Simulation summary

Compound  Space group  System  Functional  Remark  Result
hollandite-type KIr₄O₈  #87  (001) biaxial strain, ε∥ = -3%, ε⊥ = 0  PET-OMAD-S (machine-learned potential)  -  elastic strain energy 15.49 meV/atom; ⟨σ∥⟩ (tension positive) -7.269 GPa
orthorhombic AuCuSn₂  #44  biaxial ε∥ = +2%, (010) plane  SevenNet-0 (machine-learned potential)  -  elastic strain energy 4.619 meV/atom; ⟨σ∥⟩ (tension positive) 1.713 GPa
trigonal Cu₂GaAlO₄  #164  biaxial ε∥ = -1.2%, (0001) plane  SevenNet-l3i5 (machine-learned potential)  -  elastic strain energy 2.731 meV/atom; ⟨σ∥⟩ (tension positive) -3.451 GPa
monoclinic NiPt₃Si₄  #6  biaxial ε∥ = +3%, (100) plane  SevenNet-0 (machine-learned potential)  -  elastic strain energy 12.20 meV/atom; ⟨σ∥⟩ (tension positive) 4.309 GPa
rhombohedral TaAl₅  #167  +1.5% [0001] uniaxial strain  GGA-PBEsol  doubtful  elastic strain energy 2.752 meV/atom
orthorhombic Ba₃AlAs₃  #64  biaxial ε∥ = +3%, (001) plane  GGA-PBEsol  doubtful  elastic strain energy 13.82 meV/atom
moschelite (HgI)  I4/mmm  +1.5% uniaxial strain along [100], other dimensions held  DFT-LDA  -  elastic strain energy 0.515 meV/atom; uniaxial stress σ (positive in tension) 0.358 GPa
tetragonal NbO₂  #88  biaxial ε∥ = -0.75%, (001) plane  MACE-MPA-0 (machine-learned potential)  -  elastic strain energy 1.156 meV/atom; ⟨σ∥⟩ (tension positive) -1.991 GPa
rhombohedral ordered Hf₀.₆Zr₀.₄N  #166  (0001) biaxial strain, ε∥ = -2.25%, ε⊥ = 0  GGA-PBEsol  doubtful  elastic strain energy 25.52 meV/atom
hexagonal BaZnCO₃F₂  #176  biaxial ε∥ = -3%, (101̄0) plane  PET-OMat-S (machine-learned potential)  -  elastic strain energy 6.854 meV/atom; ⟨σ∥⟩ (tension positive) -2.899 GPa
WSSe  -  atomically thin sheet, under an in-plane biaxial strain of +0.8%  GFN1-xTB (tight binding)  -  elastic strain energy 1.579 meV/atom; mean in-plane stress (σxx + σyy)/2 (negative in compression) 1.014 N/m
monoclinic MgCdZn₂O₄  #6  applied [100]–[010] shear of +3%  SevenNet-l3i5 (machine-learned potential)  -  elastic strain energy 1.175 meV/atom; τ 0.934 GPa
trigonal ordered WS₁.₇₅Te₀.₂₅  #156  +3% [112̄0] uniaxial strain  PET-OMAD-S+D3(BJ) (machine-learned potential)  -  elastic strain energy 10.26 meV/atom; uniaxial stress σ (positive in tension) 6.236 GPa
trigonal InGa₃TeSe₃  #156  biaxial ε∥ = -1.6%, (0001) plane  PET-OMAD-S+D3(BJ) (machine-learned potential)  -  elastic strain energy 4.139 meV/atom; ⟨σ∥⟩ (tension positive) -1.689 GPa
SnPt₂S₂Te₃Se  -  atomically thin sheet, uniaxially strained by -2.4% along a shortest lattice vector  PET-MAD-S 1.6 (machine-learned potential)  -  elastic strain energy 4.800 meV/atom; uniaxial stress (tension positive) -1.524 N/m
Ge7Si3  R3m  +3% uniaxial strain along [0001]  GFN1-xTB (tight binding)  -  elastic strain energy 7.140 meV/atom; uniaxial stress σ (positive in tension) 3.152 GPa
tetragonal Tl₂MnGeTe₄  #121  biaxial ε∥ = -1.2%, (001) plane  SevenNet-0 (machine-learned potential)  -  elastic strain energy 1.002 meV/atom; ⟨σ∥⟩ (tension positive) -0.413 GPa
monoclinic MgGeSn₂N₄  #5  applied [001]–[010] shear of +3%  MACE-MPA-0 (machine-learned potential)  -  elastic strain energy 1.195 meV/atom; τ 0.847 GPa
Ga3AlAs4  P3m1  +1.5% biaxial strain in the (0001) plane  SevenNet-0 (machine-learned potential)  -  elastic strain energy 3.887 meV/atom; ⟨σ∥⟩ (tension positive) 1.703 GPa
ordered PbS₀.₅Se₀.₅  -  atomically thin sheet, under an in-plane biaxial strain of +0.75%  WC  -  elastic strain energy 1.146 meV/atom; mean in-plane stress (σxx + σyy)/2 (negative in compression) 0.540 N/m
Ti4CN3  C2/m  +1.6% uniaxial strain along [100], other dimensions held  GFN1-xTB (tight binding)  -  elastic strain energy 3.141 meV/atom; uniaxial stress σ (positive in tension) 6.113 GPa
Hf2Zr2N3  R3m  +1.6% biaxial strain in the (0001) plane  PET-OMat-S (machine-learned potential)  -  elastic strain energy 8.939 meV/atom; ⟨σ∥⟩ (tension positive) 6.362 GPa
trigonal C₅Si  #156  biaxial ε∥ = +0.75%, (0001) plane  Tersoff (force field)  doubtful: it relaxed to a cell whose proportions differ from the given one's by over 8%  elastic strain energy 18.44 meV/atom; ⟨σ∥⟩ (tension positive) 48.13 GPa
rhombohedral Si₆C  #160  -0.75% [112̄0] uniaxial strain  Tersoff (force field)  -  elastic strain energy 0.530 meV/atom; uniaxial stress σ (positive in tension) -1.342 GPa